At the r²SCAN level, Cu4MgRh (F-43m, no. 216) shows a DOS(EF) of 0.42 per eV per atom.